When a surface Ta atom (bonded to 5 N and H, and to C of the adsorbate; 0.7 Å below the adsorbate-free surface's top heavy atom; one of 2 alike) beside intact adsorbed InMe3 on bare cubic TaN(100), distorted (coverage 0.65 per nm²) is calculated with r²SCAN+rVV10 (remark: the thin slab distorts; the surface is metastable, as it has a lower form; at best metastable, as a reacted form is lower), the shortest Ta–N bond length is 2.18 angstrom, the longest Ta–N bond is 2.35 angstrom, the length of the Ta–H bond is 2.27 angstrom and the Ta(surface)-C(adsorbate) bond distance is 2.67 angstrom.
We ran HSE06 hybrid DFT on O on As's site next to interstitial H in zinc-blende GaAs [F-43m] (charge +1, spin 1/2, about Cs symmetry, nucleus: As with 4 Ga at 2.45 to 2.46 Å, 2.45 Å from the atom with the most spin) (remark: this charge is never the stable one; the isotropic part lacks core polarization; in a test radical the isotropic part was over 25% off the all-electron value) and found that its A_iso(⁷⁵As) is 49.2 MHz and its axial hyperfine interaction parameter b for ⁷⁵As (where A∥ = a + 2b) is 14.1 MHz.
We ran transition-state theory on RPBE with r²SCAN+rVV10's prefactor on a lone Cr adatom at a step of Ir(100) whose edge runs along a close-packed row (remark: the same calculation in r2SCAN+rVV10 missed its lab check on barriers) and found that its hopping rate per path along the step edge, at its foot, at 25 °C is 150 s⁻¹, its hopping rate per path along the step edge, at its foot, at 100 °C is 20000 s⁻¹, its hopping rate per path along the step edge, at its foot, at 250 °C is 5.4e+06 s⁻¹ and its hopping rate per path along the step edge, at its foot, at 400 °C is 1.2e+08 s⁻¹.
When an O atom (bonded to 3 Ga at 1.82 to 1.90 Å) in non-crystalline Ga-Zn oxide of metal composition Ga:Zn = 5:1 (pristine, quenched model 6) is calculated with HSE06 on r²SCAN geometries (remark: such values missed their lab check; a learned potential made the glass), the C_Q(¹⁷O) is 5.31 MHz.
When C adatom on the Mo(321) surface with an initial O areal density of 18.9 nm⁻² (lateral cell area: 1.11 nm²) is calculated with rev-vdW-DF2 (remark: the surface itself rearranges; the layer rearranges into a higher form than its reference, and a lower one may exist; the layer has a lower arrangement that the search missed; may include a further rebuilding of the surface), the q_Bader(ads) is -1.36 e, the change in work function due to adsorption is -0.03 eV and the highest harmonic vibrational frequency of the adsorbate is 619 cm-1.
When Na migration by the interstitial mechanism in Ni3Si [Pm-3m] is calculated with r2SCAN meta-GGA, the sodium Bader net charge in the minimum-energy state is 0.74 e, the μ(Na) in the lowest-energy state is 0 Bohr magnetons, the ΔV_rel (ground state) is 25.8 Å^3, the nearest sodium-nickel separation in the lowest-energy state is 2.54 angstrom and the nearest sodium-silicon separation in the lowest-energy state is 2.65 angstrom.
When gaseous MoH2F4 (name: tetrafluorodihydridomolybdenum) is calculated with binary-encounter-Bethe (BEB) theory on G0W0 levels//ωB97X-D3(BJ) (remark: not checked against measurements), the maximum total EI cross section is 9.87 Å² and the energy of the electron-impact ionisation cross-section maximum is 108 eV.
When gaseous BFI (name: fluoroiodoboron) is calculated with binary-encounter-Bethe (BEB) theory on G0W0 levels//ωB97X-D3(BJ) (remark: not checked against measurements), the Maxwellian electron-impact ionization rate coefficient at Te = 2 eV is 3.4e-16 m³/s, the Maxwellian electron-impact ionization rate coefficient at Te = 3 eV is 2.5e-15 m³/s, the Maxwellian electron-impact ionization rate coefficient at Te = 5 eV is 1.4e-14 m³/s and the Maxwellian electron-impact ionization rate coefficient at Te = 10 eV is 6.5e-14 m³/s.
We ran r2SCAN meta-GGA on ZrN [Fm-3m] (under a constant hydrostatic tension of 2 GPa, in tension along [111], other stresses relaxed, stress and strain counted from the hydrostatic state) and found that its transverse strain ε_[1-10] under an applied tensile strain of 1% is -0.3 %, its transverse strain ε_[1-10] under an applied tensile strain of 2.5% is -0.7 %, its transverse strain ε_[1-10] under an applied tensile strain of 5% is -1.3 %, its transverse strain ε_[1-10] under an applied tensile strain of 7.5% is -1.9 %, its transverse strain ε_[1-10] under an applied tensile strain of 10% is -2.3 % and its transverse strain ε_[1-10] under an applied tensile strain of 12.5% is -2.8 %.
When the Ga-Ge pair (Ga_{Zr}–Ge_{Zr}) in monoclinic ZrO2 (charge 0, spin 1/2, about C1 symmetry, nucleus: Zr with 7 O at 2.07 to 2.24 Å, 3.89 Å from the atom with the most spin) is calculated with DD-PBE0 on HSE06 geometries (remark: a lower, rearranged state exists; the isotropic part lacks core polarization), the anisotropic component (A∥ − A_iso)/2 of the ⁹¹Zr hyperfine tensor is -1.20 MHz.
We ran DFT (PBEsol) on the band of the Si-O stretch of OH bonded to Si (mixed with the motion of the slab's own bonds; bend of OH bonded to Si; the higher in wavenumber of 2 such; 2 modes per cell) at the reacting site after the step O-H* + SiMe2(NMe2)2 → O-SiMe2(NMe2)* + HNMe2 on α-cristobalite SiO2(101) with a single-silanol density of 4.9 nm⁻² (A_cell = 1.6 nm²) (remark: not checked against measurements; the product may have lower forms) and found that its per-cell infrared absorption intensity for light polarized normal to the surface is 42 km/mol.
When the aqueous conversion of [Co(C2H3O2)(OH)(H2O)4]⁺ (octahedral, singlet, ligand bound by 1 carboxyl O) to [Co(C2H3O2)(OH)(H2O)3]⁺ (octahedral, singlet, ligand bound by 2 carboxyl O) (balanced by liquid water; ligand, in any protonation state: acetate) is calculated with LC-ωPBE-D3(BJ)/SMD//B3LYP-D4 with no outer waters (remark: not checked against measurements), the ΔG⦵ at 25 °C is 4.6 kJ/mol.